r²SCAN + spin-orbit coupling run on α-PbO2 [Pbcn] (remark: The undoped crystal's own electrons and holes change the coefficient by 10 μV/K or more up to 10²¹ per cm³ at 300 K, up to 10²¹ at 600 K and up to 10²¹ at 900 K, and the second set's often at heavier doping and lower temperature too. Those values, of which some even have their sign reversed, hang on the overlap, and on giving electrons and holes the same relaxation time. r2SCAN can close a real gap) finished: undoped Seebeck coefficient (a, 300 K) = -54 μV/K, undoped Seebeck coefficient (a, 600 K) = -57 μV/K, undoped Seebeck coefficient (a, 900 K) = -60 μV/K, undoped Seebeck coefficient (b, 300 K) = -22 μV/K, undoped Seebeck coefficient (b, 600 K) = -49 μV/K, undoped Seebeck coefficient (b, 900 K) = -60 μV/K
r²SCAN + spin-orbit coupling run on TiZr3Ba4O12 [P4/mmm, no. 123], p-type carriers finished: Seebeck coefficient at 300 K (doping 1e+18 per cm³) = 743 μV/K, Seebeck coefficient at 300 K (doping 1e+19 per cm³) = 545 μV/K, Seebeck coefficient at 300 K (doping 1e+20 per cm³) = 347 μV/K, Seebeck coefficient at 300 K (doping 1e+21 per cm³) = 154 μV/K
r2SCAN meta-GGA run on Sc2GeO5 [C2/c], at 600 K finished: cubic forces at classical thermal displacements percent of harmonic = 21, four phonon percent of heat carrying phonons scattering = 6, tunnelling percent of conductivity = 22
r2SCAN meta-GGA run on NbCsB2O6 [Pmn21, no. 31] (remark: signs depend on the cell's orientation) finished: electrons' part of the Pockels coefficient (r33) = -0.46 pm/V, electrons' part of the Pockels coefficient (r13) = 0.16 pm/V, electrons' part of the Pockels coefficient (r51) = 0.15 pm/V, electrons' part of the Pockels coefficient (r23) = 0.02 pm/V, electrons' part of the Pockels coefficient (r42) = 0.02 pm/V
r²SCAN + spin-orbit coupling run on SZO (SrZrO3) [Cmcm, no. 63], conduction electrons finished: Seebeck coefficient at 900 K (doping 1e+18 per cm³) = -662 μV/K, Seebeck coefficient at 900 K (doping 1e+19 per cm³) = -465 μV/K, Seebeck coefficient at 900 K (doping 1e+20 per cm³) = -276 μV/K, Seebeck coefficient at 900 K (doping 1e+21 per cm³) = -133 μV/K
r²SCAN+rVV10 run on FrCmCl4 [P-1, no. 2], temp. 300 K finished: cubic forces at classical thermal displacements percent of harmonic = 24, four phonon percent of heat carrying phonons scattering = 14, tunnelling percent of conductivity = 19
HSE06 + spin-orbit coupling run on ZnCdO2 [P-4m2, no. 115] finished: undoped carriers of each sign (900 K) = 8e+15 per cm³
r²SCAN+rVV10 run on BiAgO2 [P21/m, no. 11] (remark: without LO-TO splitting) finished: top optical phonon = 580 cm-1